Task: estimate the r2SCAN-D4//ωB97X-D3(BJ) result for the oxygen-transfer redox reaction IrCl(CO)2(g) + N2O(g) → IrOCl(CO)2(g) + N2(g) (remark: the same calculation in ωB97M-V missed its lab check on transition metals' reaction enthalpies; a ground state's spin is unsure; strong spin-orbit coupling is left out).
Answer: reaction enthalpy ΔHr (298 K) -42.9 kJ/mol

Q: What does ωB97M-V//ωB97X-D3(BJ) give for the gas-phase ligand exchange InCl3 + SiH(CH3)3 → InHCl2 + SiCl(CH3)3 (remark: not checked against measurements)?
A: The reaction enthalpy ΔHr (298 K) is -29.9 kJ/mol, the ΔrG(100 °C, 1 bar) is -32.8 kJ/mol, the ΔrG(200 °C, 1 bar) is -34.2 kJ/mol, the ΔrG(300 °C, 1 bar) is -35.7 kJ/mol and the ΔrG(400 °C, 1 bar) is -37.3 kJ/mol.